Simulation summary

HSE06 hybrid DFT gives CaPtZn3(110) surface [Cmcm, #63] (5.1 Å film) (remark: doubtful) a density of states within about 0.2 eV of the Fermi level of 0.344 states/eV per atom.

DFT-LDA gives AgBiMg(001) surface [P4/nmm, #129] (13.7 Å film) a density of states within about 0.2 eV of the Fermi level of 0.222 states/eV per atom.

WC gives the (101) surface of Hf3Zn2 [P4/mmm] (6.3 Å film) a density of states within about 0.2 eV of the Fermi level of 1.091 states/eV per atom.

MS0 gives the (110) surface of BaNiSb [P213] (9.7 Å film) a density of states within about 0.2 eV of the Fermi level of 0.531 states/eV per atom.

HSE12s predicts that the (110) surface of Hf4ZrC5 [I4/mmm] (6.9 Å film) has a density of states within about 0.2 eV of the Fermi level of 0.085 states/eV per atom.

r2SCAN meta-GGA gives AlZn7(100) surface [I4/mmm, #139] (9.7 Å film) a density of states within about 0.2 eV of the Fermi level of 0.336 states/eV per atom.

r2SCAN+rVV10 gives Ir3Pt(11-20) surface [R-3m, #166] (5.5 Å film) a density of states within about 0.2 eV of the Fermi level of 1.531 states/eV per atom.

HSE06 hybrid DFT gives NbPd2(100) surface [I4/mmm, #139] (8.4 Å film) a density of states within about 0.2 eV of the Fermi level of 0.579 states/eV per atom.

WC gives Ni2PdZn3(110) surface [P4/mmm, #123] (7.8 Å film) (remark: doubtful) a density of states within about 0.2 eV of the Fermi level of 0.624 states/eV per atom.

rev-vdW-DF2 predicts that the (10-10) surface of Mg6ZnIn2 [P-62m] (21.0 Å film) (remark: doubtful) has a density of states within about 0.2 eV of the Fermi level of 0.417 states/eV per atom.

r2SCAN meta-GGA gives the (001) surface of HfGaAl [P4/nmm] (14.0 Å film) a density of states within about 0.2 eV of the Fermi level of 0.511 states/eV per atom.

GGA-PBEsol gives the (010) surface of CoNi2Te2 [Ibam] (10.4 Å film) a density of states within about 0.2 eV of the Fermi level of 0.745 states/eV per atom.

vdW-DF3-opt1 gives N4Nb3Zr(11-20) surface [P-6m2, #187] (7.5 Å film) a density of states within about 0.2 eV of the Fermi level of 0.694 states/eV per atom.

r2SCAN meta-GGA predicts that In5Sn [R32, #155] (remark: doubtful: it relaxed to a cell whose proportions differ from the given one's by over 8%) has a density of states within about 0.2 eV of the Fermi level of 0.463 states/eV per atom.

HSE06 hybrid DFT gives orthorhombic perovskite NaO3Os(001) surface (10.6 Å film) a density of states within about 0.2 eV of the Fermi level of 0.226 states/eV per atom.

OFR2 gives the (100) surface of Y2Cu2O5 [C2/m] (22.9 Å film) a density of states within about 0.2 eV of the Fermi level of 0.301 states/eV per atom.

MS-PBEl predicts that Co4Ni(100) surface [C2/m, #12] (10.6 Å film) has a density of states within about 0.2 eV of the Fermi level of 0.875 states/eV per atom, a spin polarisation near the Fermi level of -68.57 % and a largest spin moment on one atom of 1.926 μB.

r2SCAN meta-GGA predicts that a slab cut parallel to the (100) plane of AgHfNb (about 8 Å thick) has a density of states within about 0.2 eV of the Fermi level of 0.772 states/eV per atom.

HSE06 hybrid DFT gives a slab cut parallel to the (100) plane of AlGaLaZn2 (about 10 Å thick ({100} on the underlying tetragonal axes), with In for the outermost Al) (remark: doubtful) a density of states within about 0.2 eV of the Fermi level of 0.463 states/eV per atom.

r2SCAN meta-GGA predicts that Ir2MgY3(110) surface [P4/mmm, #123] (9.8 Å film) has a density of states within about 0.2 eV of the Fermi level of 0.675 states/eV per atom.

vdW-DF-cx gives Sr2InSn [Fm-3m] a density of states within about 0.2 eV of the Fermi level of 0.695 states/eV per atom and a mean Fermi velocity of 6.184 10⁵ m/s.

r2SCAN+SOC gives SbZr2(100) surface [I4/mmm, #139] (4.1 Å film) a density of states within about 0.2 eV of the Fermi level of 1.275 states/eV per atom.

r2SCAN-L predicts that IrMg2Zn2(100) surface [C2/c, #15] (9.1 Å film) has a density of states within about 0.2 eV of the Fermi level of 0.419 states/eV per atom.

GGA-PBEsol predicts that NbRu2V(110) surface [P4/mmm, #123] (8.2 Å film) has a density of states within about 0.2 eV of the Fermi level of 1.069 states/eV per atom.